DFT results

CoTi₃Si₃Ge (Pm, no. 6) by PET-OMat-S (machine-learned potential) (remark: without LO-TO splitting) => top optical phonon 447 cm⁻¹
Fe3PtNi4 (P4/mmm), +1% uniaxial strain along [001] by DFT (PBEsol) => mean transverse strain -0.396 %
NbSbBr (P3m1), +0.5% biaxial strain in the (0001) plane by WC => density of states within about 0.2 eV of the Fermi level 0.710 states/eV per atom, mean Fermi velocity 3.457 10⁵ m/s
Sn₂Au₃Ni₃ (P6̄m2, no. 187) by DFT (PBEsol) => density of states within about 0.2 eV of the Fermi level 0.587 states/eV per atom